According to DD-PBE0, self-trapped holes (a peroxide at charge +2) in amorphous InGaZnO4 (mean over sites at the top of the valence band) (remark: a learned potential made the glass; not checked against measurements, and a related check on crystals missed) has a (+2/0) defect level below the bottom of the conduction band of 2.10 eV and a (+2/0) defect level above the top of the valence band of 1.33 eV.